Simulation summary

r²SCAN predicts that an aluminum–hydrogen defect pair (Al_Ti–H_i) in anatase (TiO2) has a (1+/0) defect level above the top of the valence band of 0.01 eV.
HSE predicts that nitrogen incorporated on the tellurium sublattice (N_Te) in zinc-blende ZnTe has a (0/1-) defect level above the top of the valence band of 0.07 eV and a (0/1-) defect level below the bottom of the conduction band of 2.25 eV.